{"formula": "bare Re(0001) substrate", "case": "ordered monolayer of the thiol C6H6S (R-SH → RS* + ½ H2, R = phenyl), 3.81 molecules/nm², 2 per cell", "xc": "rev-vdW-DF2", "remark": "a ring has leant over, and binds through its carbons", "mean number of bonds to the surface [per molecule]": 5.5, "mean bond length from the molecule's C to the surface's Re [Å]": 2.43, "mean bond length from the molecule's S to the surface's Re [Å]": 2.52}
{"formula": "bare Cu(111)", "case": "ordered monolayer of the carboxylic acid C8H8O2 (R-COOH → RCOO* + ½ H2, R = benzyl), 3.64 molecules per nm², 1 per cell", "xc": "rev-vdW-DF2", "mean number of bonds to the surface [per molecule]": 2, "mean bond length from the molecule's O to the surface's Cu [Å]": 2.00}
{"formula": "clean rutile TiO2 (110) surface", "case": "ordered monolayer of the thiol C12H10S (R-SH → RS* + H*, R = biphenyl-4-yl, H* on a surface anion), 5.23 molecules/nm², 2 per cell", "xc": "rev-vdW-DF2", "remark": "sensitive to the slab's thickness; not every molecule is bonded to the surface; protons moved, so the layer isn't quite the equation's product", "mean number of bonds to the surface [per molecule]": 0.5, "bond length from the molecule's S to the surface's Ti [Å]": 2.49}
{"formula": "bare Ru(0001) substrate", "case": "ordered monolayer of the carboxylic acid C8H8O2 (R-COOH → RCOO* + ½ H2, R = benzyl), 4.54 molecules/nm², 2 per cell", "xc": "rev-vdW-DF2", "mean number of bonds to the surface [per molecule]": 2, "mean bond length from the molecule's O to the surface's Ru [Å]": 2.09}
{"formula": "4H-SiC(0001), with one OH on each top Si atom", "case": "ordered monolayer of the silanetriol C7H10O3Si (O-H* + R-Si(OH)3 → O-Si(OH)2R* + H2O, R = benzyl), 4.07 molecules/nm², 2 per cell", "xc": "rev-vdW-DF2", "remark": "on the hexagonally stacked one of this polytype's two terraces; the silanes aren't cross-linked", "mean number of bonds to the surface [per molecule]": 1, "mean bond length from the molecule's Si to the surface's O [Å]": 1.66}
{"formula": "bare Ir(111) substrate", "case": "ordered monolayer of the amine C6H7N (R-NH2 → RNH2*, R = phenyl), 4.49 molecules/nm², 2 per cell", "xc": "rev-vdW-DF2", "remark": "not every molecule is bonded to the surface", "mean number of bonds to the surface [per molecule]": 0.5, "bond length from the molecule's N to the surface's Ir [Å]": 2.19}
{"formula": "bare Rh(111) substrate", "case": "ordered monolayer of C6H6O (R-OH → RO* + ½ H2, R = phenyl), 3.22 molecules/nm², 1 per cell", "xc": "rev-vdW-DF2", "mean number of bonds to the surface [per molecule]": 2, "bond length from the molecule's O to the surface's Rh [Å]": 2.06, "bond length from the molecule's C to the surface's Rh [Å]": 2.21}